Computed values

| formula | system | theory | remark | result |
|---|---|---|---|---|
| pristine Cu(111) | reaction TiI4 → TiI3* + I* at a full inhibitor layer of butanethiol (bound by BuSH → C4H9S* + ½ H2; 6.1 per nm²), less one molecule per cell,, 10 Pa gas pressure, 1.48 nm² cell | transition-state theory on rev-vdW-DF2//r2SCAN+rVV10 | not checked against measurements; an inhibitor lifts off the surface, over an unknown barrier; from a constrained structure, not a true saddle; includes a rearrangement of the surface; other bonds change too; the inhibitors move aside, over an unknown barrier; the top may be a constrained point on the way into the layer; with estimated vibrations | log10 of the rate constant of the reaction from the adsorbed state in s⁻¹ (400 °C) -2.2 |
| bare TiN(100) | reaction [C5H7O2]* + TiCl4 → Cl* + [C5H7O2]TiCl3* at a full inhibitor layer of acetylacetone (enol) (bound by Hacac → C5H7O2* + ½ H2; 3.4 per nm²), less one molecule per cell,, 1.78 nm² cell | rev-vdW-DF2//r2SCAN+rVV10 | not checked against measurements; from a constrained structure, not a true saddle; the top may be a constrained point on the way into the layer | transition-state energy (relative to the separated reactants) -0.24 eV |
| amorphous SiO2 with 4.1 OH per nm² | tricarbonyl(trimethylenemethane)ruthenium adsorbed on a full inhibitor layer of 1,3-diisopropylimidazol-2-ylidene (bound by IiPr + H* → C9H17N2*; 0.7 per nm²), 1.45 nm² cell, gas at 10 Pa | transition-state theory on rev-vdW-DF2//r2SCAN+rVV10 | not checked against measurements; one patch of a glass that a learned potential made; the slab has a lower form; with estimated vibrations | log10 of the equilibrium fractional coverage by the intact molecule, ignoring reactions (250 °C) -8.7 |
| OH-terminated amorphous HfO$_2$ (6.7 OH nm⁻²) | reaction O-H* + ZrCp(NMe2)3 → O-Zr(C5H5)(NMe2)2* + HNMe2 (ZrCp(NMe2)3 = (cyclopentadienyl)tris(dimethylamido)zirconium) at a full inhibitor layer of (dimethylamino)trimethylsilane (bound by SiMe3(NMe2) + H* → SiC3H9* + C2H7N; 2.5 per nm²), less one molecule per cell,, in-plane cell area 1.19 nm² | HSE06-D3(BJ)//r2SCAN+rVV10 | not checked against measurements; one patch of a glass that a learned potential made | reaction energy (from the separated reactants to the adsorbed products) -1.28 eV |
| bare W(110) | inhibitor layer of aniline (bound by aniline → C6H6N* + ½ H2), 1.48 nm² cell | RPBE//r2SCAN+rVV10 | r2SCAN+rVV10 missed its lab check on layers' densities and losses | reaction energy per added molecule (from 0 to 0.7 per nm²) -0.99 eV |
| pristine Ru(0001) | reaction [C2H3O2]* + HfCp2Me2 → Me* + [C2H3O2]Hf(C5H5)2Me* (HfCp2Me2 = bis(cyclopentadienyl)dimethylhafnium) at a full inhibitor layer of acetic acid (bound by AcOH → C2H3O2* + ½ H2; 7.6 per nm²), less one molecule per cell,, 10 Pa gas pressure, 1.57 nm² cell | transition-state theory on r2SCAN+rVV10 | not checked against measurements; a product has no bond to the surface, and might desorb; an unconfirmed saddle; with estimated vibrations | log10 of the reverse rate constant in s⁻¹ (250 °C) -13.3 |